First-principles data

compound & symmetry & system & functional & remark & result \\
\hline
VMnNiPt & Pmmm & (100) surface, ending in VPt over MnNi & DFT (r2SCAN) & - & E$_{vac}$ − E$_{F}$ 4.5 eV \\
Cu2InAlS4 & I-4 & (110) surface, ending in S over CuAl, from the bulk band edges & hybrid DFT (HSE06) & - & valence band maximum below the vacuum level 6.2 eV \\
ZnSnP$_{2}$ & P-4m2 & (100) slab, outermost layer a half-occupied layer of SnP, subsurface ZnP & DFT (r2SCAN) & - & mean tensile surface stress (τ$_{11}$ + τ$_{22}$)/2 1.6 N/m \\
Ge0.75Pt0.25O2 & P42/mnm & random alloy & DFT (r2SCAN) & - & formation enthalpy -1.5 eV per atom \\
bixbyite In$_{2}$O$_{3}$ & Ia-3 & complex formed by a Zn-on-In substitution and a N-on-O substitution (Zn$_{In}$–N$_{O}$) & hybrid DFT (HSE06) & - & (-1/+1) charge transition level above the VBM 2.23 eV; (-1/+1) charge transition level below the CBM 0.37 eV \\
HfZrCN & R3m & (10-11) slab, outermost layer N, subsurface Hf & DFT (r2SCAN) & - & E$_{vac}$ − E$_{F}$ 4.5 eV \\
scheelite-type SrMoO$_{4}$ & - & (001) slab, outermost layer 2 O, subsurface SrMo, from the bulk band edges & DFT (r2SCAN) & - & valence band maximum below the vacuum level 7.5 eV \\
HfZrO$_{4}$ & Cmmm & In-on-Zr substitution (In$_{Zr}$) & DD-RSH-CAM & further charges may be stable & zero-phonon line (ZPL) for electron capture at q = 0 5.04 eV; reorganization energy for electron capture by the q = 0 defect 1.59 eV; mean phonon energy of the q → q − 1 electron-capture transition with q = 0 47 meV; HR factor S, lower limit (e⁻ capture, charge state 0) 33.7; configuration-coordinate crossing-point barrier for electron capture by the 0 charge state 1.87 eV; PL band maximum ħω_max for radiative capture of a CBM electron in charge state 0 3.45 eV \\